Calculated properties

mercury telluride (HgTe) [P63/mmc, No. 194] was studied in DFT-LDA (remark: doubtful), where its mean Fermi velocity equals 3.677 10⁵ m/s.

Within r²SCAN, ZnIn2 [Fm-3m] (remark: doubtful) is found to have a mean Fermi velocity of 13.77 10⁵ m/s.

WMoNi2 [P4/mmm, No. 123] was studied in rMS-RPBEl (remark: doubtful), where its mean Fermi velocity equals 3.563 10⁵ m/s.

WRhNi2 [I4/mmm, No. 139] (under biaxial strain of -0.5% in the (100) plane) was studied in HSE, where its mean Fermi velocity equals 4.870 10⁵ m/s.

L12 Au3Cu was studied in WC, where its mean Fermi velocity equals 8.289 10⁵ m/s.

Within DFT-LDA, Ag2NiAu [P4/mmm] (at 4.5 GPa) is found to have a mean Fermi velocity of 5.080 10⁵ m/s.

Within GGA-PBEsol, zirconium monogermanide (ZrGe) [P63/mmc, No. 194] (initialized in the wurtzite phase) (remark: doubtful) is found to have a mean Fermi velocity of 4.471 10⁵ m/s.

silicon (Si) [R-3m, No. 166] was studied in SOGGA (remark: doubtful), where its mean Fermi velocity equals 14.80 10⁵ m/s.

Within r²SCAN, CrAl2 [P6/mmm, No. 191] (remark: doubtful) is found to have a mean Fermi velocity of 2.463 10⁵ m/s.

Within HSE, TaCu [Pm-3m, No. 221] (remark: doubtful) is found to have a mean Fermi velocity of 3.802 10⁵ m/s.

Within DFT-LDA, α-titanium [P63/mmc, No. 194] (strained +6.75% in shear between [0001] and [11-20]) is found to have a mean Fermi velocity of 2.505 10⁵ m/s.

Within SCAN, lanthanum bismuthide (LaBi) [P4/mmm, No. 123] (at 6 gigapascals) (remark: doubtful) is found to have a mean Fermi velocity of 4.031 10⁵ m/s.

gallium(II) sulfide (GaS) [P63/mmc, No. 194] (initialized in the wurtzite phase) was studied in r²SCAN, where its mean Fermi velocity equals 6.817 10⁵ m/s.

InBPSb [Pmmm, No. 47] was studied in WC (remark: doubtful), where its mean Fermi velocity equals 9.321 10⁵ m/s.

MgIn [C2/m] was studied in DFT-LDA (remark: doubtful), where its mean Fermi velocity equals 10.88 10⁵ m/s.

Within MS2, NiAs-type scandium monotelluride (remark: doubtful) is found to have a mean Fermi velocity of 3.124 10⁵ m/s.

Within r²SCAN, Fe3Ni [P4/mmm, No. 123] (remark: doubtful) is found to have a mean Fermi velocity of 3.390 10⁵ m/s.

Within r²SCAN, Hg3Ag [Pmm2, No. 25] (lattice parameters set to Au3Ag values) (remark: doubtful) is found to have a mean Fermi velocity of 13.27 10⁵ m/s.

Within DFT-LDA, L12 Ni3Sn [Pm-3m, No. 221] (uniaxially strained by +2.4% along [001]) is found to have a mean Fermi velocity of 1.468 10⁵ m/s.

Within r²SCAN, B11 TiAg [P4/nmm, No. 129] (uniaxially strained by -0.8% along [110]) (remark: doubtful) is found to have a mean Fermi velocity of 4.076 10⁵ m/s.

Within AM05, PuPt3 [Pm-3m, No. 221] is found to have a mean Fermi velocity of 0.938 10⁵ m/s.

AgInBi [R3m, No. 160] was studied in DFT-LDA (remark: doubtful), where its mean Fermi velocity equals 9.874 10⁵ m/s.

Within OFR2, L12 AuCu3 [Pm-3m, No. 221] (remark: doubtful) is found to have a mean Fermi velocity of 8.316 10⁵ m/s.

Within MS-PBEl, NbZrN2 [P-6m2] (on the lattice of HfZrN2) (remark: doubtful) is found to have a mean Fermi velocity of 4.105 10⁵ m/s.

Within GGA-PBEsol, CeSn [P63/mmc, No. 194] is found to have a mean Fermi velocity of 0.650 10⁵ m/s and an energy relative to the I41/amd structure of 330.1 meV/atom.

Within r²SCAN, NiAg [Pmma, No. 51] (remark: doubtful) is found to have a mean Fermi velocity of 2.959 10⁵ m/s.

SrLiSn [P-6m2, No. 187] was studied in GGA-PBEsol (remark: doubtful), where its mean Fermi velocity equals 7.102 10⁵ m/s.

TiPdSi2 [P4/mmm, No. 123] (under biaxial strain of +2% in the (001) plane) was studied in WC (remark: doubtful), where its mean Fermi velocity equals 4.285 10⁵ m/s.

Within GGA-PBEsol, AgAu2Sb [Pmmm, No. 47] (remark: doubtful) is found to have a mean Fermi velocity of 10.26 10⁵ m/s.

iron(II) sulfide (FeS) [P63/mmc, No. 194] was studied in vdW-DF2 (remark: doubtful), where its mean Fermi velocity equals 2.091 10⁵ m/s.

Within GGA-PBEsol, tetragonal cesium superoxide ((001)-plane biaxial strain: +2.4%, cell clamped out of plane) is found to have a mean Fermi velocity of 0.977 10⁵ m/s, an energy relative to the unstrained cell of 3.205 meV/atom and a mean in-plane stress, positive in tension of 1.155 GPa.

Within DFT-LDA, PtCu3 [Pmm2, No. 25] (remark: doubtful) is found to have a mean Fermi velocity of 6.446 10⁵ m/s.